{"formula": "Ta3Ga2N", "sg": "P4132", "case": "interstitial H", "xc": "r2SCAN", "E_bind (single H interstitial) [eV]": -1.10, "ΔV on adding one H atom [Å^3]": 3.4, "Δμ_tot of the cell upon incorporation of a single H atom [Bohr magnetons]": 0.00}
{"formula": "Y2Ni21B6", "sg": "Fm-3m", "xc": "r2SCAN", "net magnetic moment μ [Bohr magnetons per atom]": 0.0}